r2SCAN+rVV10//rev-vdW-DF2 predicts that the loss of one H atom from adsorbed CH2NC to the Ru(0001) surface, leaving CHNC* and H* (remark: not checked against measurements) has a reaction energy (each species adsorbed separately) of -0.27 eV.
rev-vdW-DF2 gives the reaction NH2N* → NHN* + H* on Ni(111) (remark: not checked against measurements) a reaction energy (each species adsorbed separately) of 0.18 eV.